Calculated properties

amorphous InGaZnO₄, O atom (bonded to 2 In and 1 Zn; to 3 In and 1 Zn without the defect; 2.69 Å from the defect) at interstitial H (charge +1; as a hydroxyl; nearest metals Ga at 2.4 Å, In at 2.6 Å, Ga at 2.8 Å, Ga at 2.9 Å and Zn at 3.0 Å) by LAK on r2SCAN geometries (remark: such values missed their lab check; a learned potential made the glass; includes a lasting rearrangement of the glass) -> ¹⁷O NMR quadrupolar coupling parameter C_Q 2.67 MHz
an extra N atom in amorphous Ti42Si8N50, in one cell, at the most stable site, with nearby atoms Ti 2.00, Ti 2.02, Ti 2.05, Ti 2.12 Å away, without zero-point energy by DFT (r2SCAN) (remark: not checked against measurements; the glass itself settled at a site, which makes this unsure; a most stable site has a host atom moved to another place, and a lower one may have been missed; a learned potential made the glass) -> absorption energy per atom at the most stable site relative to N₂ gas -2.30 eV